crystal  space group  case  functional  remark  result
polar orthorhombic (Pca21) Hf<sub>0.5</sub>Zr<sub>0.5</sub>O<sub>2</sub> with Be on 3.12% of the cation sites and compensating vacancies on 1.56% of the O sites  -  -2% biaxially strained (001) film, disorder represented by a single Zr<sub>16</sub>Hf<sub>15</sub>BeO<sub>63</sub> SQS, concerted polarization flip via Pbcm as the oxygens pass between cations from one side of their plane to the other  r2SCAN+rVV10  -  V/N<sub>cation</sub> at the transition state 32.34 Å^3; calculated energy band gap (at the transition state) 4.05 eV
Ru  P63/mmc  Ti-B pair (Ti on Ru's site and interstitial B), 96-site supercell  DFT-r2SCAN  not checked against measurements; only an order of magnitude, with no vibrational entropy  log10 of the equilibrium association constant K = [XY]/([X][Y]) in dilute solution at 100 °C (pair and free-solute concentrations per host atom) 3.2; log10 of the equilibrium association constant K = [XY]/([X][Y]) in dilute solution at 400 °C (pair and free-solute concentrations per host atom) 2.3
layered hexagonal GaN co-doped with 16.7 cat% Mg and 16.7 cat% Ti, held flat  -  in-plane lattice fixed to that of wurtzite (0001) at 0% biaxial strain, one Ga<sub>32</sub>Mg<sub>8</sub>Ti<sub>8</sub>N<sub>48</sub> special quasirandom structure  r2SCAN+rVV10  -  cell volume normalized per cation site 21.65 Å^3; ratio of the c to the a lattice parameter 1.485; mean in-plane stress (tensile positive) -21.5 GPa
reaction Zr(cyclo[CCHCHCHCH])(N(CH3)2)3* → Zr(N(CH3)2)3* + cyclo[CCHCHCHCH]* on Al-terminated D023-ZrAl3(110)  -  -  r2SCAN+rVV10//rev-vdW-DF2  the same calculation in rev-vdW-DF2 missed its lab check  E<sub>a</sub> from the adsorbed reactant 0.75 eV
amorphous InGaZnO4  -  O atom (bonded to 2 In and 1 Ga; 2.80 Å from the defect) at an O vacancy with one H 4.1 Å away (charge -1; as H on metal; the missing O was bonded to 2 Ga and 1 Zn; the metals nearest to the vacant site are In at 2.0 Å, In at 2.1 Å, In at 2.4 Å, Ga at 2.8 Å and Ga at 3.5 Å)  DFT-r2SCAN  such values missed their lab check; a learned potential made the glass; it may ionize in a larger cell; metals trap two of the electrons, and in HSE06 such forms are almost never as stable as charge +1  ¹⁷O QCC (C_Q) 5.73 MHz; η<sub>Q</sub> 0.50
α-quartz O<sub>2</sub>Si  -  defect pair of the Li interstitial and Al on the Si site (Li<sub>i</sub>–Al<sub>Si</sub>), charge +1, spin 1/2, about C1 symmetry, nucleus: Li with 4 O at 1.93 to 2.00 Å, 1 Al at 2.58 Å and 1 Si at 2.59 Å, part of the defect, 3.8 Å from the atom with the most spin  r2SCAN on HSE06 geometries  HSE06, which gave the structure, may spread the hole too far  a<sub>iso</sub>(⁷Li) -0.60 MHz; anisotropic ⁷Li hyperfine constant b (A∥ = a + 2b) 0.50 MHz; quadrupole coupling constant χ(⁷Li) 0.10 MHz; Voronoi spin population of the atom 0.000 electrons
shorted FeCAP made of (001)-oriented Pca21 Hf<sub>0.5</sub>Zr<sub>0.5</sub>O<sub>2</sub> and (100)-oriented, oxygen-terminated RuO<sub>2</sub> electrodes  -  8 cation planes thick, ordered alloy, rutile RuO2 strained to fit the film, abrupt single-domain model, polarization counted from cubic fluorite, with 1/2 N added for each outermost cation at its top interface, polarized away from the top interface  RPBE on r2SCAN+rVV10 geometries  not checked against measurements; an energy is sensitive to spin; the reference film became distorted at an interface; includes any change in the interface's reconstruction  nitrogen addition energy measured from the stoichiometric interface, with an uncorrected N<sub>2</sub> reference at 0 K 2.68 eV per N added
amorphous ternary oxide containing gallium and zinc in a mole ratio of 1 to 5  -  Zn atom (bonded to 4 O; 3.38 Å from the defect) at interstitial H (charge +1; as a hydroxyl; nearest metals Zn at 2.4 Å, Zn at 2.5 Å, Zn at 2.6 Å, Zn at 2.8 Å and Zn at 2.8 Å)  DFT-r2SCAN  such values missed their lab check; a learned potential made the glass  ⁶⁷Zn NQCC (C_Q) 30.3 MHz; η<sub>Q</sub> 0.15